Computed values

compound, case, functional, remark, result
"initially bare rutile TiO2(110), after adsorbing 5.2 HF per nm²", 1.15 nm² cell, r2SCAN+rVV10, "a rebuilt layer, which a real surface needn't reach; sensitive to the slab's thickness", mean Bader charge before the modification (surface O bonded to 2 H of the added atoms) -1.04 e; mean Bader charge after the modification (surface O bonded to 2 H of the added atoms) -1.20 e
"a rearranged form of bare C54-TiSi2(001), after adsorbing 3.8 Cl per nm²", 1.57 nm² cell, r2SCAN+rVV10, "a rebuilt layer, which a real surface needn't reach", "mean Bader charge before the modification (surface Ti bonded to 1 Cl of the added atoms) 1.25 e; mean Bader charge after the modification (surface Ti bonded to 1 Cl of the added atoms) 1.43 e; mean length of the intact back bonds to Si, Ti before the modification (surface Ti bonded to 1 Cl of the added atoms) 2.636 Å; mean length of the intact back bonds to Si, Ti after the modification (surface Ti bonded to 1 Cl of the added atoms) 2.759 Å"
"I adsorbed on clean NiAl(110), coverage 8.7 nm⁻²", 0.92 nm² surface cell, r2SCAN+rVV10, "a rebuilt layer, which a real surface needn't reach", mean Bader charge before the modification (surface Al bonded to 1 I of the added atoms) 1.51 e; mean Bader charge after the modification (surface Al bonded to 1 I of the added atoms) 1.79 e; mean length of the intact back bonds to Ni before the modification (surface Al bonded to 1 I of the added atoms) 2.508 Å; mean length of the intact back bonds to Ni after the modification (surface Al bonded to 1 I of the added atoms) 2.478 Å
"a rearranged form of amorphous Si3N4 with NH2 and NH, after adsorbing 0.9 HF per nm²", 1.16 nm² cell, r2SCAN+rVV10, "a rebuilt layer, which a real surface needn't reach; one patch of a glass that a learned potential made", mean Bader charge before the modification (surface Si bonded to 1 F of the added atoms) 3.19 e; mean Bader charge after the modification (surface Si bonded to 1 F of the added atoms) 3.25 e; mean length of the intact back bonds to N before the modification (surface Si bonded to 1 F of the added atoms) 1.744 Å; mean length of the intact back bonds to N after the modification (surface Si bonded to 1 F of the added atoms) 1.733 Å
"HCl/a-Al₂O₃ (coverage 5.4 nm⁻², clean starting surface)", 1.11 nm² surface cell, r2SCAN+rVV10, "a rebuilt layer, which a real surface needn't reach; one patch of a glass that a learned potential made", mean Bader charge before the modification (surface Al bonded to 1 Cl of the added atoms) 2.59 e; mean Bader charge after the modification (surface Al bonded to 1 Cl of the added atoms) 2.58 e; mean length of the intact back bonds to O before the modification (surface Al bonded to 1 Cl of the added atoms) 1.805 Å; mean length of the intact back bonds to O after the modification (surface Al bonded to 1 Cl of the added atoms) 1.877 Å
"initially bare MgO(100), after adsorbing 5.7 HF per nm²", 1.41 nm² cell, r2SCAN+rVV10, "a rebuilt layer, which a real surface needn't reach", mean Bader charge before the modification (lifted surface Mg bonded to 2 F of the added atoms) 1.74 e; mean Bader charge after the modification (lifted surface Mg bonded to 2 F of the added atoms) 1.76 e; mean length of the intact back bonds to O before the modification (lifted surface Mg bonded to 2 F of the added atoms) 2.098 Å; mean length of the intact back bonds to O after the modification (lifted surface Mg bonded to 2 F of the added atoms) 1.972 Å
"mixed H/Br-terminated Si(110), made from the one-H-per-top-Si-atom surface by replacing 2.4 H per nm² with Br", 1.25 nm² surface cell, r2SCAN+rVV10, -, mean Bader charge before the modification (surface Si bonded to 1 Br of the added atoms) 0.67 e; mean Bader charge after the modification (surface Si bonded to 1 Br of the added atoms) 0.43 e; mean length of the intact back bonds to Si before the modification (surface Si bonded to 1 Br of the added atoms) 2.346 Å; mean length of the intact back bonds to Si after the modification (surface Si bonded to 1 Br of the added atoms) 2.345 Å
"hydroxylated β-Ga2O3(010), with 5.8 terminal OH and 5.8 bridging OH per nm², after adsorbing 0.7 HCl per nm²", 1.37 nm² cell, r2SCAN+rVV10, -, mean Bader charge before the modification (surface O bonded to 1 H of the added atoms) -1.26 e; mean Bader charge after the modification (surface O bonded to 1 H of the added atoms) -1.21 e